First-principles data

In6 Mn1 Zr3 (space group Pm) | PET-OMat-S (machine-learned potential) | polycrystalline shear wave velocity: 2.349 km s⁻¹ | θ_D from the mean sound velocity: 278.9 K
Cr1 Pd8 (space group I4/mmm) | DFT (PBEsol) (remark: not the ground state) | polycrystalline shear wave velocity: 2.362 km s⁻¹ | θ_D from the mean sound velocity: 325.7 K